First-principles data

With rev-vdW-DF2, we obtain for LaRhGe (space group I41md) a density of states within about 0.2 eV of the Fermi energy of 0.614 states/eV per atom.
Calculations on the (11-20) surface of TiIr2RhAl4 (space group R-3m) (10.7 Å thick film) with HSE06 (remark: not the ground state) yield a density of states within about 0.2 eV of the Fermi energy of 0.266 states/eV per atom, a near-EF spin polarization of -1.33 % and a largest local magnetic moment (spin contribution) of 1.264 Bohr magnetons.
With PBEsol, we obtain for the (11-20) surface of Sc3O (space group P6322) (8.4 Å thick film) a density of states within about 0.2 eV of the Fermi energy of 1.246 states/eV per atom.
Calculations on a nanosheet of TaMoS3Te (space group P2/m) (2 ML) with MS0 yield a density of states within about 0.2 eV of the Fermi energy of 0.487 states/eV per atom.
Calculations on AuAg3In (space group R3m) with HSE06 yield a density of states within about 0.2 eV of the Fermi energy of 0.285 states/eV per atom.
Calculations on the (001) surface of NbGe (space group P213) (12.7 Å film) with PBEsol yield a density of states within about 0.2 eV of the Fermi energy of 0.528 states/eV per atom.
With r2SCAN, we obtain for CrAs2 (chromium diarsenide) (space group C2/m) a density of states within about 0.2 eV of the Fermi energy of 0.372 states/eV per atom.
Calculations on the (010) surface of Sr2Ir2CuSi3 (space group Amm2) (6.3 Å thick film) with r2SCAN yield a density of states within about 0.2 eV of the Fermi energy of 0.553 states/eV per atom.
Calculations on the (111) surface of AuCu3-type YSn3 (8.0 Å thick film) with LDA (remark: doubtful) yield a density of states within about 0.2 eV of the Fermi energy of 0.360 states/eV per atom.
With HSE06, we obtain for the (100) surface of Th2Pd2In (space group P4/mbm) (15.6 Å thick film) a density of states within about 0.2 eV of the Fermi energy of 0.661 states/eV per atom.
With PBEsol, we obtain for the (010) surface of La6Co2N (space group C2/m) (5.7 Å thick film) a density of states within about 0.2 eV of the Fermi energy of 1.107 states/eV per atom.
Calculations on the (110) surface of Ti5MoZn4 (space group P4/mmm) (8.9 Å thick film) with r2SCAN yield a density of states within about 0.2 eV of the Fermi energy of 1.063 states/eV per atom.
With r2SCAN+rVV10, we obtain for a nanosheet of Nb2CSSe (space group P3m1) (3 ML) a density of states within about 0.2 eV of the Fermi energy of 0.228 states/eV per atom.
With r2SCAN, we obtain for a slab cut parallel to the (100) plane of TiPt8 (ca. 8 Å thick) a density of states within about 0.2 eV of the Fermi energy of 1.094 states/eV per atom.
With r2SCAN, we obtain for the (100) surface of FeNi5Ga2 (space group I4/mmm) (9.2 Å film) a density of states within about 0.2 eV of the Fermi energy of 0.674 states/eV per atom and a largest local magnetic moment (spin contribution) of 3.364 Bohr magnetons.
With optB86b-vdW, we obtain for CdSnAsSb (space group R3m) a density of states within about 0.2 eV of the Fermi energy of 0.083 states/eV per atom.
Calculations on the (100) surface of Ba2RhPdGa (space group P4/nmm) (8.9 Å thick film) with r2SCAN+SOC yield a density of states within about 0.2 eV of the Fermi energy of 0.533 states/eV per atom.
Calculations on a sheet of NbSn3S8 (space group P2/m) (2 layers) with HSEsol (remark: doubtful: the cells may differ in a second way, such as a distortion that only some of them made, so their differences needn't come from the stated change) yield a density of states within about 0.2 eV of the Fermi energy of 0.134 states/eV per atom.
Calculations on Hf2Rh2Au (space group P4/mbm) with HSE06 (remark: doubtful) yield a density of states within about 0.2 eV of the Fermi energy of 0.600 states/eV per atom.
With r2SCAN-L, we obtain for a slab cut parallel to the (110) plane of Ni3InAl2 (approximately 8 Å thick, indexed in the ordered unit cell, with Ga on the outermost Al sites) a density of states within about 0.2 eV of the Fermi energy of 0.519 states/eV per atom.
Calculations on the (110) surface of MnPtCuAl (space group F-43m) (4.2 Å film) with r2SCAN (remark: doubtful) yield a density of states within about 0.2 eV of the Fermi energy of 0.459 states/eV per atom and a near-EF spin polarization of -21.33 %.
With r2SCAN, we obtain for the (10-11) surface of Mg2LaAs2 (space group P-3m1) (10.0 Å thick film) a density of states within about 0.2 eV of the Fermi energy of 0.438 states/eV per atom.
With r2SCAN+D3(BJ), we obtain for the (100) surface of Ag2CuSnSe4 (space group I-42m) (5.7 Å film) a density of states within about 0.2 eV of the Fermi energy of 0.463 states/eV per atom.
Calculations on the (100) surface of La2Pd2Ge (space group P4/mbm) (11.3 Å thick film) with HSE06 (remark: doubtful) yield a density of states within about 0.2 eV of the Fermi energy of 0.401 states/eV per atom.